First-principles data

[r²SCAN] Σ3 twist (110) grain boundary in Mo with its roomy atom taken out and S for its tight atom: segregation energy per defect = -1.25 eV, volume expansion per unit boundary area = 1.07 Å, specific resistance AR = 1.082 fΩ m²
[r2SCAN (VASP, relaxed)] Sb-on-Si defect in atomic layer 3 (site 2, next to 4 Si atoms) of the Si/amorphous Ti0.62Si0.38 junction, sample 2: E_seg relative to the bulk = -0.541 eV, change in electron Schottky barrier height = -0.296 eV, dopant-induced volume change ΔV = 3.10 Å3
[r2SCAN (VASP, relaxed)] Al for Si in the film (site 5, with 7 Ti and 1 Si as neighbours) at a contact of amorphous Ti0.50Si0.50 on Si, sample 9: E_seg relative to the bulk = -0.508 eV, change in electron Schottky barrier height = 0.0113 eV, dopant-induced volume change ΔV = 2.45 Å3
[HSE06+SOC] P-on-Si defect in atomic layer 4 (site 1, next to 4 Si atoms) of the Si/amorphous Ti0.33Si0.67 junction, sample 3: E_seg relative to the bulk = -0.625 eV, change in electron Schottky barrier height = -1.05 eV
[PET-MAD (a learned potential, unrelaxed)] Ga for Si in the film (site 8, with 7 Ti and 2 Si as neighbours) at a contact of amorphous Ti0.50Si0.50 on Si, sample 15: E_seg relative to the bulk = 0.283 eV
[PET-MAD (a learned potential)] Σ3(112) grain boundary in Mo with C at interstitial site 2: segregation energy per defect = -1.33 eV, GB energy = -1.17 J/m2, volume expansion per unit boundary area = 0.456 Å
[PET-MAD (a learned potential)] Ga migration along O-Sc-O (Sc substituting for Si⁴⁺) at the Si(110)/SiO2 interface (model C, around site 3, Si-O-Si angles 123° and 161°): hop reaction energy (EFS − EIS) = 0.334 eV, hopping barrier = 0.455 eV
[the mean of r2SCAN and BEEF-vdW] chemisorbed oxygen on Ru(0001) dosed at 450 K with 30 L of O2: differential E_ads(O) at final coverage = -1.92 eV, average O adsorption energy = -2.40 eV
[r2SCAN (VASP, relaxed)] S-on-Si defect in atomic layer 5 (site 1, next to 4 Si atoms) of the Si/amorphous Ti0.50Si0.50 junction, sample 17: E_seg relative to the bulk = -0.218 eV, change in electron Schottky barrier height = -0.722 eV, dopant-induced volume change ΔV = -0.0669 Å3
[CCSD(T) at the basis limit] the insertion of SiH2 into H3Si-OH: prereactive complex binding energy = 58.63 kJ mol⁻¹, insertion barrier relative to separated reactants = -28.52 kJ mol⁻¹, reaction energy ΔE = -215.49 kJ mol⁻¹
[a tunnelling model on HSE06+SOC] Sb-on-Si defect in atomic layer 3 (site 1, next to 4 Si atoms) of the Si/amorphous Co0.50Si0.50 junction, sample 2: base-10 logarithm of the contact resistivity in Ω·cm² = -9.31
[HSE06+SOC] wide model 7 of the a-Ti0.50(Si,Ge)0.50/Si0.5Ge0.5 interface with Ga_Ge in plane 3 (site 5, first shell of 2 Ge and 2 Si): E_seg relative to the bulk = -0.372 eV, change in electron Schottky barrier height = 0.224 eV